Within r2SCAN+rVV10, the ligand transfer F* + Hhfac → hfac* + HF, which hands hfac to a top Ga atom (originally bonded to 5 F) on GaF3(01-12) at its fivefold site (2.01 nm² cell) is found to have a length of the newly formed O-Ga bond in the product of 1.92 Å.